crystal  case  theory  remark  result
the gas-phase dissociative ionization e⁻ + SbBr → Sb⁺ + Br + 2 e⁻  -  PBE0-D3(BJ)//ωB97X-D3(BJ)  not checked against measurements; an atom's spin-orbit lowering may be too small  thermochemical threshold E_th(0 K) 11.45 eV
amorphous Ga-Zn-O with Ga:Zn = 1:5  Zn atom (bonded to 4 O at 1.91 to 2.06 Å) (the lower in coupling of 2 such), pristine structure from quench run 2  r²SCAN with semicore states  such values missed their lab check; a learned potential made the glass  nuclear quadrupole coupling constant C_Q of ⁶⁷Zn -25.9 MHz